r2SCAN meta-GGA gives Ra2SrF6 (No. 71) a conduction-band density-of-states effective mass of 0.46 m_0, a Nc at room temperature of 7.8e+18 cm⁻³, an energy separation to the next conduction band of 1.25 eV, a hole effective mass of 9.9 m_0, a DOS effective mass m*_DOS (holes) of 15 m_0 and an effective valence band density of states (300 K) of 1.4e+21 cm⁻³.
r2SCAN+U gives Cs3MoF6 (No. 225) a conduction-band density-of-states effective mass of 0.29 m_0, a Nc at room temperature of 4e+18 cm⁻³, a gap to the next-higher conduction band in the same spin channel of 0.93 eV, a ΔE from CBM to opposite-spin CBM of 0.13 eV, a hole effective mass of 37 m_0 and a DOS effective mass m*_DOS (holes) of 33 m_0.
r2SCAN meta-GGA gives ordered Mg0.75Cd0.125Zn0.125O (No. 123) a conduction-band density-of-states effective mass of 0.34 m_0, a Nc at room temperature of 5e+18 cm⁻³, an energy separation to the next conduction band of 3.02 eV, a hole effective mass of 0.65 m_0, a DOS effective mass m*_DOS (holes) of 1.7 m_0 and an effective valence band density of states (300 K) of 5.4e+19 cm⁻³.
r2SCAN meta-GGA predicts that Cs2BaPuO6 (No. 225) has a conduction-band density-of-states effective mass of 47 m_0, a Nc at room temperature of 8.1e+21 cm⁻³, an energy separation to the next conduction band of 1.05 eV, a hole effective mass of 2.4 m_0, a DOS effective mass m*_DOS (holes) of 4.7 m_0 and an effective valence band density of states (300 K) of 2.6e+20 cm⁻³.